Simulation summary

InGa<sub>7</sub>Se<sub>7</sub>S in No. 156 was studied in MS2, where its calculated bandgap equals 1.32 eV.

Within vdW-DF-C09, TiMo<sub>5</sub>Ir<sub>2</sub> in No. 115 (+4.5% uniaxial deformation along [100], cell otherwise fixed) is found to have a N(E) within ~0.2 eV of E<sub>F</sub> of 1.104 states/eV per atom.

Within WC, T′-phase La<sub>2</sub>CuO<sub>4</sub> is found to have a N(E) within ~0.2 eV of E<sub>F</sub> of 0.124 states/eV per atom.

IrCo6Ag5 in Cmmm was studied in r²SCAN, where its enthalpy of formation equals 0.37 eV per atom.